Computed values

third first-order saddle point in the H2O2-driven aqueous oxidation of the In-P bond of the InP cluster model In(OH)2(H2O)-PH2, no further explicit waters, etchant at 1 mol/L, multistep oxidation; at this point: P-O forms, In-P breaks, O-O breaks and H transfer / ωB97M-V/SMD//B3LYP-D4 (remark: probably too high, as this functional overestimates saddles with a long O-O bond) / bond order (Wiberg) of the In–P linkage to the departing fragment 0.22 / intrinsic atomic orbital (IAO) charge on the In center 1.57 e / IAO charge on the leaving P 0.38 e
the first transition state in the aqueous cleavage of the In-P bond of In(OH)2(H2O)-PH2 (a cluster model of InP) by H2SO4, 3 further explicit waters, etchant at 1 mol/L, its parts already together, a path on which the metal first binds the new group; at this point: H transfer / ωB97M-V/SMD//B3LYP-D4 / bond order (Wiberg) of the In–P linkage to the departing fragment 0.73 / intrinsic atomic orbital (IAO) charge on the In center 1.43 e / IAO charge on the leaving P -0.01 e